First-principles data

r2SCAN run on cubic calcium metasilicate perovskite (No. 221), Re_Ca defect, 1 in 7 finished: a-axis length = 3.583 Å, average nearest-neighbor distance at the 12-coordinate dopant site = 2.556 Å, relative change in volume per atom = 0.625 %
r2SCAN run on cubic CaPd3S4 (No. 223), P_S defect, 1 in 16 finished: a-axis length = 6.669 Å, average nearest-neighbor distance at the 3-coordinate dopant site = 2.289 Å, relative change in volume per atom = 0.317 %
r2SCAN run on monoclinic Ga3NPSb (No. 8) finished: a-axis length = 12.57 Å, lattice parameter b = 3.777 Å, c = 5.328 Å, crystal density = 5.437 g cm⁻³, average distance from each atom to its closest neighbor = 2.157 Å, β (conventional cell) = 114.8 °
r2SCAN run on cubic Ti6Ga2O (No. 225) finished: a-axis length = 8.091 Å, crystal density = 5.550 g cm⁻³, average distance from each atom to its closest neighbor = 2.271 Å, minimum interatomic distance = 2.102 Å
PBEsol run on Zn4As2Se (Cmcm), Sb substituting for Zn (4-fold site), 1 in 16 finished: a-axis length = 6.763 Å, lattice parameter b = 11.11 Å, c = 7.945 Å, average nearest-neighbor distance at the 4-coordinate dopant site = 2.978 Å, relative change in volume per atom = 2.886 %
r²SCAN+rVV10 run on WMoS3Te (R3m) finished: a-axis length = 3.255 Å, c = 38.62 Å
r2SCAN run on hexagonal Ti6Ga2C (No. 189) finished: a-axis length = 6.942 Å, c = 3.177 Å
r2SCAN run on orthorhombic RuPdGaAl (No. 47) finished: a-axis length = 3.078 Å, lattice parameter b = 4.204 Å, c = 4.227 Å
r2SCAN run on tetragonal InBi (indium bismuthide) (No. 129), Te_In defect, 1 in 16 finished: a-axis length = 4.905 Å, c = 5.323 Å, average nearest-neighbor distance at the 12-coordinate dopant site = 3.655 Å, relative change in volume per atom = 1.806 %
r2SCAN run on YPd5Sn (P4/mmm) finished: a-axis length = 4.099 Å, c = 7.490 Å
r2SCAN run on orthorhombic Sr2Pt3AgGe4 (No. 21), Al_Ge defect (site 3 of 3), 1 in 12 finished: a-axis length = 6.283 Å, lattice parameter b = 6.304 Å, c = 10.14 Å, average nearest-neighbor distance at the 5-coordinate dopant site = 2.563 Å, relative change in volume per atom = 0.098 %
r²SCAN+D3(BJ) run on Ga8Te3Se5 (Cm) finished: a-axis length = 16.56 Å, lattice parameter b = 3.885 Å, c = 13.41 Å
r²SCAN+rVV10 run on trigonal NbSnPtS6 (No. 156) finished: a-axis length = 3.531 Å, c = 17.15 Å
r2SCAN run on orthorhombic SrZnGa2Sn (No. 44) finished: a-axis length = 4.481 Å, lattice parameter b = 4.583 Å, c = 11.06 Å
r²SCAN+D3(BJ) run on trigonal Pt5S3Se5Te2 (No. 156) finished: a-axis length = 3.730 Å, c = 26.32 Å
r2SCAN run on c-hafnium(IV) nitride, Cu_Hf defect, 1 in 12 finished: a-axis length = 6.710 Å, average nearest-neighbor distance at the 8-coordinate dopant site = 2.358 Å, relative change in volume per atom = 0.131 %
r2SCAN run on trigonal BaSrGa4O8 (No. 162) finished: a-axis length = 5.381 Å, c = 8.128 Å
PBEsol run on ErPdCu4 (F-43m), Pt substituting for Pd, 1 in 4 finished: a-axis length = 6.950 Å, average nearest-neighbor distance at the 16-coordinate dopant site = 2.908 Å, relative change in volume per atom = -0.155 %
r2SCAN run on triclinic Sc5Fe (No. 2) finished: a-axis length = 3.247 Å, lattice parameter b = 5.806 Å, c = 7.730 Å, crystal density = 3.592 g cm⁻³, average distance from each atom to its closest neighbor = 2.759 Å, average distance between Fe and its 8 nearest neighbours = 2.698 Å
r2SCAN run on TiAl3-type TaPd3, Mo_Pd defect (site 1 of 2), 1 in 27 finished: a-axis length = 3.895 Å, c = 8.033 Å, average nearest-neighbor distance at the 12-coordinate dopant site = 2.777 Å, relative change in volume per atom = 0.349 %
r2SCAN run on orthorhombic CaLaCuSe2Te (No. 63) finished: a-axis length = 4.166 Å, lattice parameter b = 13.66 Å, c = 11.77 Å
r2SCAN run on trigonal Pd3Au4AgSn8 (No. 164), Zn_Sn defect (site 4 of 4), 1 in 24 finished: a-axis length = 4.213 Å, c = 22.45 Å, average nearest-neighbor distance at the 6-coordinate dopant site = 2.710 Å, relative change in volume per atom = -0.658 %
r2SCAN run on MgVO3 (Cmcm), Sb substituting for Mg, 12.5% Sb finished: a-axis length = 5.269 Å, lattice parameter b = 10.17 Å, c = 5.243 Å, average nearest-neighbor distance at the 5-coordinate dopant site = 2.249 Å, relative change in volume per atom = 1.071 %
r2SCAN run on rhombohedral BaSrTe2 (No. 160), As_Te defect (site 2 of 2), 1 in 14 finished: a-axis length = 4.738 Å, c = 24.99 Å, average nearest-neighbor distance at the 6-coordinate dopant site = 3.391 Å, relative change in volume per atom = -0.893 %
r²SCAN+D3(BJ) run on trigonal Ga4Al4Te3Se5 (No. 156), Sb_Te defect (site 1 of 3), 1 in 9 finished: a-axis length = 3.870 Å, c = 33.01 Å, average nearest-neighbor distance at the 3-coordinate dopant site = 2.604 Å, relative change in volume per atom = -0.627 %
r2SCAN run on orthorhombic MgZn3O4 (No. 26), N_O defect (site 1 of 4), 12.5% N finished: a-axis length = 3.226 Å, lattice parameter b = 11.38 Å, c = 5.211 Å, average nearest-neighbor distance at the 4-coordinate dopant site = 2.002 Å, relative change in volume per atom = 0.892 %
r2SCAN run on PtAgF6 (P-31c), O substituting for F, 2.78% O finished: a-axis length = 5.023 Å, c = 9.865 Å, ⟨dNN⟩ at the dopant site = 1.841 Å, relative change in volume per atom = -0.150 %
r2SCAN run on tetragonal CaLaCo4Ge4 (No. 123), Zr_La defect, 1 in 4 finished: a-axis length = 3.960 Å, c = 10.26 Å, average nearest-neighbor distance at the 16-coordinate dopant site = 3.150 Å, relative change in volume per atom = -2.444 %
r2SCAN run on hexagonal Ca2Pd3Sb (No. 194) finished: a-axis length = 5.640 Å, c = 8.748 Å
r2SCAN run on Y2RuNi3Ga4 (P-4m2) finished: a-axis length = 4.137 Å, c = 9.578 Å
r2SCAN run on Y2Ni3ZnGa4 (P-4m2) finished: a-axis length = 4.037 Å, c = 10.09 Å
HSE06 run on Cs2PdSeTe (Cm), Br substituting for Te, 1 in 7 finished: a-axis length = 9.052 Å, lattice parameter b = 11.01 Å, c = 3.997 Å, average nearest-neighbor distance at the 2-coordinate dopant site = 2.919 Å, relative change in volume per atom = -0.153 %